Simulation summary

| compound | symmetry | system | theory | quadrupole coupling constant CQ(²⁷Al) [MHz] | Voronoi spin population of the atom [electrons] |
|---|---|---|---|---|---|
| wurtzite aluminum nitride | P6₃mc | Mo_Al center, charge +1, spin 1, about C3v symmetry, nucleus: Al with 4 N at 1.86 to 1.92 Å, 3.0 Å from the atom with the most spin, mean of 3 alike | DD-PBE0 on HSE06 geometries | 5.97 | 0.010 |